Compound & Symmetry & System & Method & Work function [eV] & experimental value \\
\hline
Sn$_{3}$Hg$_{2}$IrNa$_{3}$ & P$\bar{6}$2m, #189 & (10$\bar{1}$0) surface plane & r2SCAN meta-GGA & 3.3 & - \\
AlAgSrGe$_{2}$ & I$\bar{4}$m2, #119 & (112) surface plane & r2SCAN meta-GGA & 4.0 & - \\
Pt$_{2}$Pd$_{2}$Ni & I4/mmm, #139 & (105) surface plane & r2SCAN meta-GGA & 5.2 & - \\
Pt$_{3}$U & P6$_{3}$/mmc, #194 & (0001) surface plane & DFT (PBEsol) & 4.5 & - \\
FeSi-type osmium monosilicide & - & (110) surface plane & r2SCAN meta-GGA & 5.3 & - \\
fcc elemental iron & Fm$\bar{3}$m, #225 & (311) surface plane & r2SCAN meta-GGA & 4.2 & Fe (γ, Fm-3m): work function = 4.31 eV (thermionic) \\
HfBaTe$_{2}$ & P6$_{3}$/mmc, #194 & (10$\bar{1}$2) surface plane & r²SCAN+rVV10 & 2.8 & - \\
MoPt8 & I4/mmm & (100) surface & r2SCAN meta-GGA & 5.4 & - \\
Re$_{2}$Ta & I4/mmm, #139 & (103) surface plane & r2SCAN meta-GGA & 4.8 & - \\
ZnMg$_{2}$ & Ibam, #72 & (121) surface plane & r2SCAN meta-GGA & 3.8 & - \\
TbNiGa4(1 0 0) surface & Cmcm & ISPIN = 1 & r2SCAN meta-GGA & 4.2 & - \\
ThSi & Pnma & (102) surface & r²SCAN+rVV10 & 3.6 & - \\